First-principles data

Q: What does DFT-PBEsol give for Sr₂ScTaO₆ (space group P4/mmm, No. 123) (+1.5% uniaxial strain along [001], other dimensions held)?
A: The calculated Eg is 1.4 eV.

Task: estimate the B3PW91 result for NaSrCoH₆ (space group F4̄3m, No. 216).
Answer: calculated Eg 4.6 eV

Q: What does DFT-PBEsol give for Ba₂InSbP (space group P2₁/m, No. 11)?
A: The calculated Eg is 0.0 eV.

Experiment gives CdS (phase not stated) a band gap of 2.42 eV (direct, bulk).
Q: What does PBE0 give for CdS (cadmium sulphide) (space group R3m, No. 160)?
A: The calculated Eg is 2.8 eV.

Q: What does PBEsol+SOC give for Fe3Pt2Ni (space group C2/m) (at 9 GPa)?
A: The calculated Eg is 0.0 eV.

Q: What does DFT-HSE06 give for LiCdInSe₃ (space group Cm, No. 8) (+3% biaxial strain in the (010) plane)?
A: The calculated Eg is 1.8 eV.

Task: estimate the DFT-r2SCAN result for YSn₂ (space group Cmcm, No. 63) (-1.2% biaxial strain in the (001) plane).
Answer: calculated Eg 0.0 eV

Task: estimate the HSE06@PBE result for SiSn (space group P63mc).
Answer: calculated Eg 0.7 eV